Computed values

At the r²SCAN level, In₂Sr₅ [Ibam, No. 72] shows a mean net atomic charge of Sr from Bader analysis of 1.15 e and a mean net atomic charge of In from Bader analysis of -2.87 e.
According to r2SCAN+rVV10, Bi₃Au₃Sr [P6₃/m, No. 176] has a mean net atomic charge of Sr from Bader analysis of 1.46 e, a mean net atomic charge of Au from Bader analysis of -0.75 e and a mean net atomic charge of Bi from Bader analysis of 0.26 e.
According to r²SCAN, WTa₁₄Ti [Cmmm, No. 65] has a mean net atomic charge of Ti from Bader analysis of 1.08 e, a mean net atomic charge of Ta from Bader analysis of 0.00 e and a mean net atomic charge of W from Bader analysis of -1.10 e.
According to r²SCAN, CaSc5Al3 [P63/mcm] has a mean net atomic charge of Ca from Bader analysis of 1.15 e, a mean net atomic charge of Sc from Bader analysis of 1.21 e and a mean net atomic charge of Al from Bader analysis of -2.40 e.
At the r2SCAN+rVV10 level, Ta₄PdCo₂Se₁₂ [C2/m, No. 12] shows a mean net atomic charge of Co from Bader analysis of 0.24 e, a mean net atomic charge of Pd from Bader analysis of 0.11 e, a mean net atomic charge of Ta from Bader analysis of 1.76 e and a mean net atomic charge of Se from Bader analysis of -0.63 e.
According to r2SCAN+rVV10, C₁₀H₂₄N₂NiO₆ [C2, No. 5] has a mean net atomic charge of N from Bader analysis of -1.13 e, a mean net atomic charge of H from Bader analysis of 0.19 e, a mean net atomic charge of Ni from Bader analysis of 1.31 e, a mean net atomic charge of C from Bader analysis of 0.41 e and a mean net atomic charge of O from Bader analysis of -1.27 e.
At the r2SCAN+rVV10 level, C20H12Cd3N14S6 [P-1] shows a mean net atomic charge of Cd from Bader analysis of 1.27 e, a mean net atomic charge of C from Bader analysis of 0.54 e, a mean net atomic charge of N from Bader analysis of -1.22 e, a mean net atomic charge of H from Bader analysis of 0.13 e and a mean net atomic charge of S from Bader analysis of 0.17 e.
At the r²SCAN level, K3ScMo3O12 [Pca21] shows a mean net atomic charge of K from Bader analysis of 0.89 e, a mean net atomic charge of Sc from Bader analysis of 2.18 e, a mean net atomic charge of Mo from Bader analysis of 2.71 e and a mean net atomic charge of O from Bader analysis of -1.08 e.
According to r2SCAN+U, CuNaAsO₄ [P2₁/c, No. 14] has a mean net atomic charge of Na from Bader analysis of 0.89 e, a mean net atomic charge of Cu from Bader analysis of 1.29 e, a mean net atomic charge of As from Bader analysis of 2.83 e and a mean net atomic charge of O from Bader analysis of -1.25 e.
At the r²SCAN level, GaZn₂Ni₉ [P4/mmm, No. 123] shows a mean net atomic charge of Ni from Bader analysis of -0.12 e, a mean net atomic charge of Zn from Bader analysis of 0.32 e and a mean net atomic charge of Ga from Bader analysis of 0.46 e.
According to r²SCAN, V₂ScBaO₈ [P3̄m1, No. 164] has a mean net atomic charge of Ba from Bader analysis of 1.69 e, a mean net atomic charge of Sc from Bader analysis of 2.18 e, a mean net atomic charge of V from Bader analysis of 2.26 e and a mean net atomic charge of O from Bader analysis of -1.05 e.
At the r²SCAN level, Au₂Ir₄B₃ [Amm2, No. 38] shows a mean net atomic charge of Ir from Bader analysis of -0.21 e, a mean net atomic charge of Au from Bader analysis of -0.02 e and a mean net atomic charge of B from Bader analysis of 0.29 e.
At the r2SCAN+rVV10 level, Ta₂K₃AsSe₁₁ [Cc, No. 9] shows a mean net atomic charge of K from Bader analysis of 0.84 e, a mean net atomic charge of Ta from Bader analysis of 1.86 e, a mean net atomic charge of As from Bader analysis of 0.44 e and a mean net atomic charge of Se from Bader analysis of -0.61 e.
At the r²SCAN level, MnZn₄S₅ [Cm, No. 8] shows a mean net atomic charge of Zn from Bader analysis of 0.96 e, a mean net atomic charge of Mn from Bader analysis of 1.22 e and a mean net atomic charge of S from Bader analysis of -1.02 e.
At the r2SCAN+rVV10 level, tetragonal TlSe [I4/mcm] shows a mean net atomic charge of Tl from Bader analysis of 0.65 e and a mean net atomic charge of Se from Bader analysis of -0.65 e.
According to r2SCAN+U, FeAg₂F₆ [C2/m, No. 12] has a mean net atomic charge of Ag from Bader analysis of 1.05 e, a mean net atomic charge of Fe from Bader analysis of 2.15 e and a mean net atomic charge of F from Bader analysis of -0.71 e.
According to r²SCAN, Pd₂Ir₃La₂B₄ [Fmmm, No. 69] has a mean net atomic charge of La from Bader analysis of 1.55 e, a mean net atomic charge of Ir from Bader analysis of -0.84 e, a mean net atomic charge of Pd from Bader analysis of -0.20 e and a mean net atomic charge of B from Bader analysis of -0.05 e.
According to r²SCAN, FeW₈ [I4/mmm, No. 139] has a mean net atomic charge of W from Bader analysis of 0.00 e and a mean net atomic charge of Fe from Bader analysis of 0.01 e.
At the r²SCAN level, HfNbMo2 [P4/mmm] shows a mean net atomic charge of Hf from Bader analysis of 1.08 e, a mean net atomic charge of Nb from Bader analysis of 0.53 e and a mean net atomic charge of Mo from Bader analysis of -0.81 e.
According to r²SCAN, RuSm₃O₇ [Amm2, No. 38] has a mean net atomic charge of Sm from Bader analysis of 2.21 e, a mean net atomic charge of Ru from Bader analysis of 2.13 e and a mean net atomic charge of O from Bader analysis of -1.25 e.
According to r2SCAN+rVV10, InBaGe₂S₆ [C2/c, No. 15] has a mean net atomic charge of Ba from Bader analysis of 1.53 e, a mean net atomic charge of In from Bader analysis of 1.44 e, a mean net atomic charge of Ge from Bader analysis of 1.26 e and a mean net atomic charge of S from Bader analysis of -0.91 e.
According to r2SCAN+rVV10, MgLa₆Ge₂Se₁₄ [P3, No. 143] has a mean net atomic charge of La from Bader analysis of 1.86 e, a mean net atomic charge of Mg from Bader analysis of 1.67 e, a mean net atomic charge of Ge from Bader analysis of 1.04 e and a mean net atomic charge of Se from Bader analysis of -1.07 e.
At the r2SCAN+rVV10 level, C₁₆H₁₀F₄I₂N₆O₂ [P1̄, No. 2] shows a mean net atomic charge of C from Bader analysis of 0.61 e, a mean net atomic charge of H from Bader analysis of 0.26 e, a mean net atomic charge of O from Bader analysis of -1.25 e, a mean net atomic charge of N from Bader analysis of -1.30 e, a mean net atomic charge of I from Bader analysis of 0.29 e and a mean net atomic charge of F from Bader analysis of -0.69 e.
At the r²SCAN level, Na4CdTeO6 [C2] shows a mean net atomic charge of Na from Bader analysis of 0.87 e, a mean net atomic charge of Cd from Bader analysis of 1.26 e, a mean net atomic charge of Te from Bader analysis of 3.31 e and a mean net atomic charge of O from Bader analysis of -1.34 e.